When chalcopyrite copper gallium ditelluride (I-42d) is calculated with HSE06+D3, the calculated energy band gap is 1.58 eV. When it is measured, the band gap is 1.23 eV (chalcopyrite).
We ran HSE on dolomite-type CaSn(BO3)2 and found that its calculated energy band gap is 5.88 eV.
When sulvanite-type copper niobium sulfide is calculated with r2SCAN+rVV10, the calculated energy band gap is 1.80 eV.
We ran HSE on Ba2Sc2O5 (Ima2) and found that its calculated energy band gap is 4.21 eV.
We ran HSE on brownmillerite Sr2In2O5 (Ima2) and found that its calculated energy band gap is 2.36 eV.
We ran r2SCAN+D4 on diphosphorus tetrabromide (P-1) and found that its calculated energy band gap is 2.27 eV.
When MgMnTe2 (P-4m2) is calculated with r2SCAN+rVV10, the calculated energy band gap is 2.50 eV.
We ran r²SCAN on Gd3InO6 (R-3) and found that its calculated energy band gap is 3.89 eV.
When CsBa2Ga2F11 (I4/mmm) is calculated with GW (G₀W₀@HSE06), the calculated energy band gap is 11.41 eV.
When NaLi2Sb (Fm-3m) is calculated with HSE, the calculated energy band gap is 1.23 eV.
When LiNb2O5 (Cmcm) is calculated with r²SCAN, the calculated energy band gap is 0.00 eV.
We ran HSE on AgAlSnSe4 (I-4) and found that its calculated energy band gap is 2.09 eV. When AgAlSnSe4 (tetragonal) is measured, the band gap is 1.85 eV.